Simulation summary

| Formula | Space group | Functional | ΔHf [eV/atom] | lab value |
|---|---|---|---|---|
| monazite-type strontium selenate | - | r2SCAN+D4 | -1.90 | formation enthalpy -1143 kJ/mol (298 K) |
| cubic perovskite cesium calcium chloride | - | HSE06+D3 | -2.61 | - |
| CuSO4·5H2O | P-1 | MS2 | -1.03 | formation enthalpy -2280 kJ/mol for CuSO4(H2O)5 (triclinic) |
| cubic thallium iodide | - | RPBE | -0.66 | TlI (Cmcm): formation enthalpy -29.6 kcal/mol (single crystal, 298 K) |